r²SCAN molecular dynamics predicts that one impact of a neutral 50 eV Ar atom on hydroxylated monoclinic HfO2(-111), with 2.3 terminal OH, 2.3 bridging OH and 2.3 H2O per nm² (incident along the normal, aimed at a point 0.1 Å from the highest Hf atom, on a line that passes 1.78 Å from O 1.0 Å below the top and 0.10 Å from Hf 2.1 Å below the top, slab at 0 K, depths below the host's highest atom, negative above it) (remark: the pseudopotentials make the closest collision's repulsion too high; one trajectory, not a mean) has a depth coordinate of the projectile at time 26.8 fs of 0.65 Å, a depth coordinate of the projectile at time 34.1 fs of -0.03 Å, a depth coordinate of the projectile at time 40.6 fs of -0.67 Å, a depth coordinate of the projectile at time 47 fs of -1.31 Å and a depth coordinate of the projectile at time 53.4 fs of -1.96 Å.